Relaxed structures from a DFT study of the reaction F* + H* → HF(g) (recombinative desorption) at facing atoms of two dimer rows (Si-F and Si-H) on otherwise H-covered Si(001)-2×1

They can include metastable forms, forms that only their symmetry keeps from distorting, and reference structures, such as a clean host or a free molecule. Many lattices were held, and may come from another functional. Learned potentials proposed many of the starting structures, and made any amorphous part.

A slab (1 F, 47 H and 112 Si atoms), relaxed in r2SCAN+rVV10 with the first 64 atoms held:
160
Lattice="15.3748 0 0 0 15.3748 0 0 0 22.5" pbc="T T F"
H 1.922 0.789 6
H 5.766 0.789 6
H 9.609 0.789 6
H 13.453 0.789 6
H 1.922 3.055 6
H 5.766 3.055 6
H 9.609 3.055 6
H 13.453 3.055 6
H 1.922 4.633 6
H 5.766 4.633 6
H 9.609 4.633 6
H 13.453 4.633 6
H 1.922 6.899 6
H 5.766 6.899 6
H 9.609 6.899 6
H 13.453 6.899 6
H 1.922 8.476 6
H 5.766 8.476 6
H 9.609 8.476 6
H 13.453 8.476 6
H 1.922 10.742 6
H 5.766 10.742 6
H 9.609 10.742 6
H 13.453 10.742 6
H 1.922 12.32 6
H 5.766 12.32 6
H 9.609 12.32 6
H 13.453 12.32 6
H 1.922 14.586 6
H 5.766 14.586 6
H 9.609 14.586 6
H 13.453 14.586 6
Si 1.922 1.922 6.968
Si 5.766 1.922 6.968
Si 9.609 1.922 6.968
Si 13.453 1.922 6.968
Si 1.922 5.766 6.968
Si 5.766 5.766 6.968
Si 9.609 5.766 6.968
Si 13.453 5.766 6.968
Si 1.922 9.609 6.968
Si 5.766 9.609 6.968
Si 9.609 9.609 6.968
Si 13.453 9.609 6.968
Si 1.922 13.453 6.968
Si 5.766 13.453 6.968
Si 9.609 13.453 6.968
Si 13.453 13.453 6.968
Si 0 1.922 8.327
Si 3.844 1.922 8.327
Si 7.687 1.922 8.327
Si 11.531 1.922 8.327
Si 0 5.766 8.327
Si 3.844 5.766 8.327
Si 7.687 5.766 8.327
Si 11.531 5.766 8.327
Si 0 9.609 8.327
Si 3.844 9.609 8.327
Si 7.687 9.609 8.327
Si 11.531 9.609 8.327
Si 0 13.453 8.327
Si 3.844 13.453 8.327
Si 7.687 13.453 8.327
Si 11.531 13.453 8.327
Si 3.875 0 9.682
Si 7.654 0 9.682
Si 11.566 0 9.683
Si 15.344 0 9.682
Si 3.873 3.843 9.681
Si 7.653 3.844 9.683
Si 11.564 3.845 9.685
Si 15.343 3.844 9.683
Si 3.876 7.687 9.681
Si 7.653 7.687 9.68
Si 11.567 7.687 9.68
Si 15.345 7.687 9.681
Si 3.873 11.531 9.681
Si 7.653 11.53 9.682
Si 11.563 11.53 9.685
Si 15.343 11.531 9.683
Si 9.61 7.687 10.948
Si 1.922 0 10.957
Si 9.61 0 10.953
Si 1.921 3.844 10.958
Si 9.607 3.844 10.958
Si 1.923 7.688 10.956
Si 1.921 11.531 10.958
Si 9.607 11.531 10.957
Si 5.765 0 11.122
Si 13.455 0 11.123
Si 5.762 3.841 11.119
Si 13.454 3.843 11.125
Si 5.765 7.687 11.121
Si 13.456 7.687 11.121
Si 5.762 11.533 11.119
Si 13.454 11.532 11.125
Si 1.922 1.922 12.271
Si 9.611 1.921 12.27
Si 1.926 5.767 12.271
Si 9.616 5.772 12.269
Si 1.925 9.608 12.271
Si 9.617 9.603 12.268
Si 1.922 13.453 12.271
Si 9.611 13.454 12.27
Si 5.764 1.922 12.523
Si 13.457 1.921 12.525
Si 5.762 5.762 12.518
Si 13.46 5.767 12.523
Si 5.762 9.612 12.517
Si 13.46 9.608 12.523
Si 5.763 13.453 12.523
Si 13.457 13.453 12.525
Si 0.113 1.922 13.765
Si 3.734 1.922 13.763
Si 7.797 1.921 13.76
Si 11.425 1.921 13.76
Si 0.115 5.767 13.764
Si 3.738 5.766 13.764
Si 7.791 5.756 13.754
Si 11.43 5.768 13.762
Si 0.115 9.607 13.765
Si 3.738 9.609 13.764
Si 7.791 9.617 13.752
Si 11.43 9.607 13.762
Si 0.112 13.452 13.766
Si 3.734 13.453 13.764
Si 7.796 13.453 13.76
Si 11.425 13.453 13.761
Si 8.409 7.687 14.947
Si 0.719 0 14.983
Si 3.126 0 14.982
Si 8.406 0 14.982
Si 10.814 0 14.98
Si 0.722 3.844 14.981
Si 3.129 3.844 14.982
Si 8.412 3.842 14.98
Si 10.819 3.845 14.978
Si 0.724 7.687 14.985
Si 3.132 7.688 14.985
Si 10.821 7.687 14.982
Si 0.722 11.53 14.981
Si 3.129 11.531 14.982
Si 8.411 11.532 14.979
Si 10.818 11.53 14.979
H 0.186 0 16.377
H 3.662 0.001 16.375
H 7.871 0 16.375
H 11.347 0.001 16.374
H 0.19 3.846 16.375
H 3.659 3.842 16.377
H 7.877 3.848 16.373
H 11.351 3.846 16.373
H 0.193 7.685 16.38
H 3.666 7.688 16.378
H 11.312 7.688 16.391
H 0.191 11.528 16.376
H 3.658 11.533 16.377
H 7.876 11.524 16.371
H 11.349 11.528 16.374
F 7.82 7.688 16.452

A slab (1 F, 47 H and 112 Si atoms), relaxed in r2SCAN+rVV10 with the first 64 atoms held:
160
Lattice="15.3748 0 0 0 15.3748 0 0 0 22.5" pbc="T T F"
H 1.922 0.789 6
H 5.766 0.789 6
H 9.609 0.789 6
H 13.453 0.789 6
H 1.922 3.055 6
H 5.766 3.055 6
H 9.609 3.055 6
H 13.453 3.055 6
H 1.922 4.633 6
H 5.766 4.633 6
H 9.609 4.633 6
H 13.453 4.633 6
H 1.922 6.899 6
H 5.766 6.899 6
H 9.609 6.899 6
H 13.453 6.899 6
H 1.922 8.476 6
H 5.766 8.476 6
H 9.609 8.476 6
H 13.453 8.476 6
H 1.922 10.742 6
H 5.766 10.742 6
H 9.609 10.742 6
H 13.453 10.742 6
H 1.922 12.32 6
H 5.766 12.32 6
H 9.609 12.32 6
H 13.453 12.32 6
H 1.922 14.586 6
H 5.766 14.586 6
H 9.609 14.586 6
H 13.453 14.586 6
Si 1.922 1.922 6.968
Si 5.766 1.922 6.968
Si 9.609 1.922 6.968
Si 13.453 1.922 6.968
Si 1.922 5.766 6.968
Si 5.766 5.766 6.968
Si 9.609 5.766 6.968
Si 13.453 5.766 6.968
Si 1.922 9.609 6.968
Si 5.766 9.609 6.968
Si 9.609 9.609 6.968
Si 13.453 9.609 6.968
Si 1.922 13.453 6.968
Si 5.766 13.453 6.968
Si 9.609 13.453 6.968
Si 13.453 13.453 6.968
Si 0 1.922 8.327
Si 3.844 1.922 8.327
Si 7.687 1.922 8.327
Si 11.531 1.922 8.327
Si 0 5.766 8.327
Si 3.844 5.766 8.327
Si 7.687 5.766 8.327
Si 11.531 5.766 8.327
Si 0 9.609 8.327
Si 3.844 9.609 8.327
Si 7.687 9.609 8.327
Si 11.531 9.609 8.327
Si 0 13.453 8.327
Si 3.844 13.453 8.327
Si 7.687 13.453 8.327
Si 11.531 13.453 8.327
Si 3.875 0 9.681
Si 7.655 0 9.682
Si 11.569 0 9.684
Si 15.345 0 9.682
Si 3.865 3.841 9.677
Si 7.651 3.845 9.683
Si 11.571 3.849 9.691
Si 15.342 3.844 9.683
Si 3.87 7.687 9.677
Si 7.652 7.687 9.679
Si 11.575 7.687 9.683
Si 15.347 7.687 9.682
Si 3.865 11.534 9.677
Si 7.651 11.53 9.683
Si 11.571 11.526 9.691
Si 15.342 11.531 9.683
Si 9.612 7.688 10.942
Si 1.923 0 10.956
Si 9.612 0 10.952
Si 1.917 3.847 10.958
Si 9.606 3.84 10.956
Si 1.921 7.687 10.957
Si 1.917 11.527 10.958
Si 9.607 11.535 10.956
Si 5.766 0 11.119
Si 13.458 0 11.126
Si 5.754 3.835 11.109
Si 13.461 3.852 11.138
Si 5.763 7.687 11.11
Si 13.462 7.687 11.132
Si 5.755 11.54 11.109
Si 13.461 11.523 11.139
Si 1.925 1.923 12.266
Si 9.612 1.92 12.271
Si 1.934 5.768 12.269
Si 9.628 5.78 12.272
Si 1.934 9.606 12.269
Si 9.628 9.596 12.272
Si 1.925 13.451 12.266
Si 9.612 13.456 12.271
Si 5.758 1.92 12.518
Si 13.465 1.923 12.529
Si 5.703 5.757 12.493
Si 5.703 9.618 12.493
Si 5.757 13.454 12.518
Si 13.465 13.452 12.529
Si 13.495 5.778 12.55
Si 13.496 9.596 12.55
Si 7.734 5.698 13.709
Si 7.734 9.676 13.708
Si 0.122 1.929 13.769
Si 3.734 1.931 13.761
Si 7.792 1.916 13.753
Si 11.428 1.918 13.759
Si 0.159 5.799 13.799
Si 3.714 5.838 13.778
Si 11.443 5.76 13.772
Si 3.714 9.538 13.779
Si 0.159 9.576 13.798
Si 11.443 9.615 13.772
Si 0.122 13.446 13.769
Si 3.734 13.444 13.762
Si 7.792 13.458 13.753
Si 11.428 13.457 13.759
Si 8.437 7.687 14.634
Si 0.726 0 14.98
Si 3.134 0 14.975
Si 8.405 0 14.981
Si 10.813 0 14.982
Si 8.413 3.831 14.98
Si 10.818 3.838 14.982
Si 0.745 3.851 14.983
Si 3.154 3.872 14.962
Si 0.878 7.687 15.044
Si 10.827 7.687 14.988
Si 0.745 11.523 14.982
Si 3.154 11.503 14.962
Si 8.413 11.543 14.98
Si 10.818 11.537 14.982
Si 3.316 7.688 15.201
H 5.32 7.685 16.118
F 6.302 7.686 16.204
H 0.195 -0.001 16.375
H 3.669 0 16.368
H 7.868 0 16.373
H 11.346 0 16.376
H 0.217 3.839 16.379
H 11.338 3.842 16.381
H 3.687 3.854 16.357
H 7.858 3.868 16.363
H 0.226 7.687 16.388
H 11.206 7.688 16.428
H 0.216 11.535 16.378
H 3.687 11.521 16.357
H 7.859 11.506 16.363
H 11.338 11.534 16.381
